First-principles data

formula; space group; system; method; remark; result
niobium rhodium phosphide NbRhP; Pnma; structure optimized with r2SCAN, axes chosen so that c > a > b; PBEsol + Boltzmann transport with a constant relaxation time; "the same calculation in r2SCAN missed its lab check on Hall coefficients for a constant mean free path; a component's sign depends on the scattering that is assumed"; "weak-field ordinary Hall coefficient at 295 K with the magnetic field along the a axis -0.543 ×10⁻¹⁰ m³/C; 295 K ordinary Hall coeff. (low field, B along b, − for electrons, + for holes) -4.30 ×10⁻¹⁰ m³/C; ordinary Hall coefficient R0 in the low-field limit (T = 295 K, H ∥ c, negative for electrons) 0.860 ×10⁻¹⁰ m³/C; direction-averaged initial slope dρ_H/dB of the ordinary Hall resistivity at 295 K (negative if electron-like) -1.33 ×10⁻¹⁰ m³/C"
B2 TiRu; -; geometry optimized at the r²SCAN level; HSE06 + Boltzmann transport with a constant relaxation time; the same calculation in r2SCAN missed its lab check on Hall coefficients for a constant mean free path; ordinary Hall coefficient for ωcτ ≪ 1 at 295 K (RH < 0 for electrons) 7.33 ×10⁻¹⁰ m³/C
tantalum ruthenium boride TaRuB; Pmma; r2SCAN-optimized geometry with lattice parameters b < c < a; r2SCAN + SOC + Boltzmann transport with a constant relaxation time; "the same calculation in r2SCAN missed its lab check on Hall coefficients for a constant mean free path; a component's sign depends on the scattering that is assumed; so anisotropic that a polycrystal's value can lie far from the mean"; "weak-field ordinary Hall coefficient at 295 K with the magnetic field along the a axis 0.358 ×10⁻¹⁰ m³/C; 295 K ordinary Hall coeff. (low field, B along b, − for electrons, + for holes) -9.44 ×10⁻¹⁰ m³/C; ordinary Hall coefficient R0 in the low-field limit (T = 295 K, H ∥ c, negative for electrons) -2.16 ×10⁻¹⁰ m³/C; direction-averaged initial slope dρ_H/dB of the ordinary Hall resistivity at 295 K (negative if electron-like) -3.75 ×10⁻¹⁰ m³/C"
intermetallic Lu2Ni2In; Cmmm; geometry optimized at the r²SCAN level, axis convention c < a < b; PBEsol + Boltzmann transport with a constant relaxation time; "the same calculation in r2SCAN missed its lab check on Hall coefficients for a constant mean free path; a component's sign depends on the scattering that is assumed; so anisotropic that a polycrystal's value can lie far from the mean"; "weak-field ordinary Hall coefficient at 295 K with the magnetic field along the a axis -3.40 ×10⁻¹⁰ m³/C; 295 K ordinary Hall coeff. (low field, B along b, − for electrons, + for holes) -0.019 ×10⁻¹⁰ m³/C; ordinary Hall coefficient R0 in the low-field limit (T = 295 K, H ∥ c, negative for electrons) -1.95 ×10⁻¹⁰ m³/C; direction-averaged initial slope dρ_H/dB of the ordinary Hall resistivity at 295 K (negative if electron-like) -1.79 ×10⁻¹⁰ m³/C"